[detailed balance with unit sticking on rev-vdW-DF2] Al(C2H5)2Cl adsorbed on Al/Sc-terminated Al3Sc(111) (remark: this method missed its lab check on binding energies): log10 of the desorption rate constant in s⁻¹ (200 °C) = -0.2, log10 of the desorption rate constant in s⁻¹ (300 °C) = 2.9
[detailed balance with unit sticking on RPBE//rev-vdW-DF2] RuCl₂(CO)₃ on the mixed aluminum/ruthenium-terminated RuAl (110) surface (remark: the same calculation in rev-vdW-DF2 missed its lab check on binding energies): log10 of the desorption rate constant in s⁻¹ (200 °C) = -9.1, log10 of the desorption rate constant in s⁻¹ (300 °C) = -4.1, log10 of the desorption rate constant in s⁻¹ (400 °C) = -0.7
[detailed balance with unit sticking on rev-vdW-DF2] BH₂OC(CH₃)(CHC(CH₃)(O)) adsorbate on Ir(100) (remark: this method missed its lab check on binding energies; a bond is so stretched that an adsorbate may be little more than its pieces; a lower, chelated state may have been missed; some starts fell apart, so it may be short-lived): log10 of the desorption rate constant in s⁻¹ (200 °C) = -6.3, log10 of the desorption rate constant in s⁻¹ (300 °C) = -1.8, log10 of the desorption rate constant in s⁻¹ (400 °C) = 1.2
[detailed balance with unit sticking on r2SCAN+rVV10//rev-vdW-DF2] CH₂CHCHCH₂ on Rh(100) (remark: the same calculation in rev-vdW-DF2 missed its lab check on binding energies): log10 of the desorption rate constant in s⁻¹ (200 °C) = -15.0, log10 of the desorption rate constant in s⁻¹ (300 °C) = -9.3, log10 of the desorption rate constant in s⁻¹ (400 °C) = -5.3
[detailed balance with unit sticking on r2SCAN+rVV10//rev-vdW-DF2] MoO2(acac)2 adsorbed on Mo(111), acac: acetylacetonate (remark: the same calculation in rev-vdW-DF2 missed its lab check on binding energies; some starts fell apart, so it may be short-lived): log10 of the desorption rate constant in s⁻¹ (200 °C) = -61.8, log10 of the desorption rate constant in s⁻¹ (300 °C) = -47.0, log10 of the desorption rate constant in s⁻¹ (400 °C) = -36.7
[detailed balance with unit sticking on r2SCAN+rVV10//rev-vdW-DF2] Al(dmap)(CH3)2 adsorbed on Al/Cu-terminated θ-CuAl2(101), dmap: 1-dimethylamino-2-propoxide (remark: the same calculation in rev-vdW-DF2 missed its lab check on binding energies): log10 of the desorption rate constant in s⁻¹ (200 °C) = 1.0, log10 of the desorption rate constant in s⁻¹ (300 °C) = 3.9, log10 of the desorption rate constant in s⁻¹ (400 °C) = 5.9
[detailed balance with unit sticking on rev-vdW-DF2] Ta(CH₃O)₅ adsorbed on the nitrogen-terminated (101̄1) face of epsilon-phase TaN (remark: this method missed its lab check on binding energies; some starts fell apart, so it may be short-lived): log10 of the desorption rate constant in s⁻¹ (200 °C) = -25.8, log10 of the desorption rate constant in s⁻¹ (300 °C) = -17.4, log10 of the desorption rate constant in s⁻¹ (400 °C) = -11.6
[detailed balance with unit sticking on RPBE//rev-vdW-DF2] Al(N(CH₃)₂)2Cl adsorbed at the Al termination of D0₂₃ ZrAl₃(110) (remark: the same calculation in rev-vdW-DF2 missed its lab check on binding energies): log10 of the desorption rate constant in s⁻¹ (200 °C) = 4.7, log10 of the desorption rate constant in s⁻¹ (300 °C) = 7.3, log10 of the desorption rate constant in s⁻¹ (400 °C) = 9.1
[detailed balance with unit sticking on rev-vdW-DF2] atomic Cl adsorbed on Al/Cu-terminated η2-CuAl(001) (axes b < c < a) (remark: this method missed its lab check on binding energies): log10 of the desorption rate constant in s⁻¹ (200 °C) = -28.9, log10 of the desorption rate constant in s⁻¹ (300 °C) = -21.5, log10 of the desorption rate constant in s⁻¹ (400 °C) = -16.2
[detailed balance with unit sticking on rev-vdW-DF2] AlH2Cp adsorbed on Al-terminated Ni2Al3(10-11) (remark: this method missed its lab check on binding energies; an adsorbate's ring lies on the surface, and has nearly left its metal): log10 of the desorption rate constant in s⁻¹ (200 °C) = -5.3, log10 of the desorption rate constant in s⁻¹ (300 °C) = -0.9, log10 of the desorption rate constant in s⁻¹ (400 °C) = 2.2
[detailed balance with unit sticking on r2SCAN+rVV10//rev-vdW-DF2] Al(CH₃CH(CH₂)CH₃)2Cl surface species on the Al-terminated (100) facet of NiAl (remark: the same calculation in rev-vdW-DF2 missed its lab check on binding energies): log10 of the desorption rate constant in s⁻¹ (200 °C) = -7.1, log10 of the desorption rate constant in s⁻¹ (300 °C) = -2.7, log10 of the desorption rate constant in s⁻¹ (400 °C) = 0.4
[detailed balance with unit sticking on r2SCAN+rVV10//rev-vdW-DF2] O₂ adsorbed on the TiSi₂ (131) facet terminated by silicon and titanium (C54 structure, a axis shortest, c axis longest) (remark: the same calculation in rev-vdW-DF2 missed its lab check on binding energies; some starts fell apart, so it may be short-lived): log10 of the desorption rate constant in s⁻¹ (200 °C) = -16.1, log10 of the desorption rate constant in s⁻¹ (300 °C) = -10.4, log10 of the desorption rate constant in s⁻¹ (400 °C) = -6.4